Computed values

We ran PET-OMat-S (machine-learned potential) on ReWCr₁₀ intermetallic (P-1) and found that its formation energy is 0.0 eV/atom. We ran HSE06 hybrid DFT on the (010) surface of RbAu2AsS4 (I222) (11.8 Å film) and found that its average nearest-neighbor distance is 2.396 Å, its extent of the slab's atomic coordinates along the surface normal is 11.04 Å and its minimum nearest-neighbour distance is 2.194 Å.